DFT results

optB88-vdW predicts that Co3 Cu1 Ta1 Ti1 in R3m, no. 160 has a D(E) averaged from about 0.4 eV below to about 0.4 eV above E_F of 1.365 states/eV per atom. hybrid DFT (HSE06) gives Cd3 Hg1 Mg1 Se1 Te4 in Cm, no. 8 a volume of 33.7 Å³ per atom. HISS gives a (100)-oriented surface of La1 P2 Rh2 in I4/mmm, no. 139 (8.3 Å film) (remark: doubtful: it includes the strain energy of another functional's geometry) a surface energy σ of 1.51 J/m2. DFT (PBEsol) gives V substituting for Pd in Pd in Fm-3m (1 in 27) a D(E) averaged from about 0.4 eV below to about 0.4 eV above E_F of 1.475 states/eV per atom. PET-OMat-S (machine-learned potential) gives Au1 Ga2 La1 in Cmcm, no. 63 a formation energy from the elements of -0.70 eV per atom. TM predicts that Zr2WCrMo2 in C2/m has a D(E) averaged from about 0.4 eV below to about 0.4 eV above E_F of 0.644 states/eV per atom and a Zr2WMo3–Zr2WCr3 mixing energy (R-3m endmembers as reference) of 9.274 meV/atom. hybrid DFT (HSE06) predicts that a (100)-oriented surface of Al1 Ca1 Si1 Zn2 in I-4m2, no. 119 (6.0 Å film) has a WF of 3.98 eV. DFT (PBEsol) gives Al1 Co1 Nb1 Ni1 in F-43m, no. 216 (remark: without LO-TO splitting) a highest-frequency Γ mode without LO–TO splitting of 312 cm-1.